Simulation summary

compound & space group & method & remark & result \\
\hline
ordered AlP₀.₅As₀.₅ & #166 & PBE0 & - & V/N 22.3 Å³ per atom \\
Na2NbBr4I2 & I4/mmm & PET-OMat-S (machine-learned potential) & without LO-TO splitting & top zone-centre optical mode 238 cm⁻¹ \\